{"formula": "m-HfO2", "case": "complex of substitutional indium on the hafnium site and lithium in an interstitial position, charge -1, spin 1/2, about C1 symmetry, nucleus: Hf with 7 O at 2.04 to 2.24 Å, 3.6 Å from the atom with the most spin", "xc": "PBEsol on HSE06 geometries", "remark": "this charge is never the stable one", "site spin magnetisation (Voronoi-cell integration) [electrons]": 0.013}